DFT results

[r2SCAN+rVV10] C₂₁H₁₄O₂S in P2₁, #4: distance to the next valence band = 0.00 eV
[r²SCAN] CuSc2(P2O7)2 in P21/c: elastic constant (C11) = 122 GPa, elastic constant (C12) = 37.3 GPa, elastic constant (C13) = 22.4 GPa, elastic constant (C22) = 90.0 GPa, elastic constant (C23) = 18.8 GPa, elastic constant (C33) = 140 GPa
[r2SCAN+rVV10] AlP₂RbSe₇ in C2, #5: field gradient Vzz (Rb) = 3.53 ×10²¹ V/m², field gradient's asymmetry (Rb) = 0.61, quadrupole coupling size (Rb) = 11.4 MHz, highest NQR line (Rb) = 6.04 MHz, field gradient Vzz (Al) = -0.65 ×10²¹ V/m², field gradient's asymmetry (Al) = 0.38
[r²SCAN] CoNi₉Rh₂ in P4/mmm, #123: bulk modulus = 221 GPa
[r²SCAN] FrO₆Te₂ in R-3m, #166: r2SCAN gap without the coupling = 0.93 eV
[r2SCAN+U] CrMnO₈Sb₂ in Cmmm, #65: electron density of states mass = 5.4 m_e, effective density of conduction states at 300 K = 3.2e+20 per cm³, distance to the next conduction band of its spin = 1.15 eV, hole mass = 3.3 m_e, hole density of states mass = 4.5 m_e, effective density of valence states at 300 K = 2.4e+20 per cm³
[r²SCAN] GaMg₆Sn₅ in P2/m, #10: unscreened plasma energy of free electrons = 8.86 eV, least unscreened plasma energy over polarisations = 7.69 eV, lowest plasmon = 12.89 eV, plasmonic quality −ε1/ε2 at 633 nm = 0.35, sunlight absorbed by an opaque piece = 18 %, daylight through a 10 nm film = 17 %
[HSE] AgS₃Sb in R-3, #148: calculated least direct gap = 1.05 eV, calculated band gap with spin-orbit coupling = 0.98 eV, calculated least direct gap with spin-orbit coupling = 1.03 eV